Task: estimate the revPBE result for a 2D form of NiCl2.
Answer: magnetic moment 0.67 μB/atom

Q: What does DFT (PBE) give for monoclinic Gd2O3 (space group C2/m)?
A: The magnetic moment is 2.80 μB/atom.

Task: estimate the r2SCAN meta-GGA result for L12 Fe3Ni.
Answer: magnetic moment 2.28 μB/atom

Q: What does DFT-LDA give for Fe2PtNi9 (space group P4/mmm) (+2% uniaxial strain along [100])?
A: The magnetic moment is 0.95 μB/atom.